RPBE ΔSCF on r2SCAN+rVV10 geometries gives a C atom (bonded to H, 2 C and Hf, and to W of the surface) of intact adsorbed HfCp(NMe2)3 on W(110) (clean surface) (areal coverage of 0.88 per square nanometer) (remark: not checked against measurements; partly dissociated, with a bond stretched by over 18%) a core-level C 1s binding-energy shift (relative to C bonded to H, 2 C and Hf in gaseous HfCp(NMe2)3, after adding the adsorbate-free surface's work function) of -1.16 eV.
G0W0@ωB97X-D3(BJ)//ωB97X-D3(BJ) predicts that gaseous IrOF3 (name: trifluorooxoiridium) (remark: not checked against measurements) has a binding energy of occupied level 13 (counted from the highest, with levels of like energy grouped) of 37.0 eV.